Calculated properties

Formula  Space group  Case  Functional  Remark  Result
trigonal WMoSi₂C₄  #156  +2% uniaxial strain along [0001]  GGA-PBEsol  without LO-TO splitting  ω_max(Γ) 790 cm-1
ZnGa2SiAsP3  Cm  -  r2SCAN+D4  -  V/N 19.9 Å³ per atom
Sb2Ga2S5Se  C2  -  r²SCAN  -  minimum optical phonon frequency ω_min at the Γ point (imaginary modes negative) 31.32 cm-1
orthorhombic CaMgSeS  #38  -3.6% uniaxial strain along [010]  MACE-MPA-0 (machine-learned potential)  -  strain energy 6.379 meV per atom; uniaxial tensile stress (negative in compression) -2.365 GPa
LiAg2SbS4  I-4  -  r²SCAN  -  orientationally averaged effective hole mass (harmonic average) 0.679 m0
trigonal CdZn₅S₅Se  #156  -  GGA-PBEsol  -  theoretical bandgap energy 1.23 eV
monoclinic Ti₂MoAl₂  #12  -  HSE  -  minimum optical phonon frequency ω_min at the Γ point (imaginary modes negative) 166.5 cm-1
hexagonal FeNi₅  #189  -  GGA-PBEsol  -  formation energy per atom -0.04 eV/atom
trigonal LaScPt₂Ga₂  #164  -  SCAN+rVV10  -  formation energy per atom -1.30 eV/atom
trigonal BaZrSb₂O₈  #164  -  SevenNet-l3i5 (machine-learned potential)  -  Hill-averaged shear modulus G_H 17.86 GPa; VRH Young's modulus 47.84 GPa; C11 100.5 GPa; C12 63.78 GPa; C13 20.44 GPa; C33 65.62 GPa
trigonal SrCa₂Sb₂  #164  -  LDA  -  formation energy per atom -1.08 eV/atom
trigonal LaGd₂Pb₉  #164  -  GGA-PBEsol  -  V/N 28.3 Å³ per atom
Pt2Ge2TeS  P21  -  r2SCAN+SOC  -  orientationally averaged effective hole mass (harmonic average) 0.231 m0; mixing enthalpy with respect to P213 PtGeTe and P213 PtGeS 66.07 meV per atom
monoclinic SrHfNb₂O₈  #12  -  CHGNet 0.3.0+D3(BJ) (machine-learned potential)  doubtful: it relaxed to a cell whose proportions differ from the given one's by over 8%  V/N 16.3 Å³ per atom
GaAlO3  P21/m  on the lattice of ScAlO3  r²SCAN  without LO-TO splitting  ω_max(Γ) 744 cm-1
Sb4Se3  R-3m  at 3 GPa  rVV10  -  lattice parameter a 4.166 Å; c lattice constant 38.83 Å; crystal density 6.178 g/cm³; avg. NN distance r_NN 2.886 Å; minimum distance from Sb to its nearest neighbors 2.848 Å; largest Sb–ligand distance in the first coordination shell 3.018 Å
monoclinic HfSn₂Se₆  #12  -  HISS  -  theoretical bandgap energy 1.03 eV
cubic Ti₆InBi  #200  -  N12  -  V/N 17.8 Å³ per atom
cubic ScPdCuSn  #216  -  GGA-PBEsol  without LO-TO splitting  ω_max(Γ) 220 cm-1
tetragonal AgHg₂GaTe₄  #121  -  LDA  -  formation energy per atom -0.18 eV/atom
monoclinic Be₃CdTe₄  #8  -  GGA-PBEsol  -  ε(0) 9.4
tetragonal Pt₂AuHg₃  #123  at 3 GPa  HISS  -  V/N 17.7 Å³ per atom
cubic AuCu₄In  #216  -  PET-OMat-S (machine-learned potential)  -  minimum optical phonon frequency ω_min at the Γ point (imaginary modes negative) 52.79 cm-1
tetragonal Ti₄PtLi  #123  -0.8% biaxial strain in the (110) plane  GGA-PBEsol  -  DOS within ~0.2 eV of E_F 0.552 states/eV per atom; strain energy 0.863 meV per atom; average in-plane stress (σ_xx + σ_yy)/2 (tensile > 0) -1.151 GPa